According to HSE06 ΔSCF on r2SCAN geometries, an In atom (with a share of the trapped electrons; neighbours O at 2.20, 2.22 and 2.22 Å; nearest metal In at 3.24 Å; 2.84 Å from the defect) at interstitial H (charge -1; as a hydroxyl; nearest metals Zn at 2.6 Å, In at 2.8 Å, In at 2.8 Å, Zn at 2.9 Å and Zn at 3.1 Å) in a-InGaZnO4 at a low density of 4.75 g/cm³ (remark: not checked against measurements; a learned potential made the glass; it may ionize in a larger cell; metals trap two of the electrons, and in HSE06 such forms are almost never as stable as charge +1; without the cell's charged background, about 0.2 eV higher per unit of positive charge) has a ΔEB(In 3d) with respect to the pristine-film In average of -1.74 eV.